{"formula": "orthorhombic ZnGaSnSb₃", "sg": "Imm2", "case": "Sn_{Ga}⁰ center, 30-atom cell", "xc": "r2SCAN meta-GGA", "mean outward shift of the defect site's first shell of neighbours [Å]": 0.163, "largest shift of a host atom [Å]": 0.170}
{"formula": "fergusonite lutetium orthoniobate", "case": "Mn_{Nb} center, 1 in 4", "xc": "r²SCAN+rVV10", "net spin moment of the cell [μB]": 2, "largest spin moment on one atom [μB]": 1.619}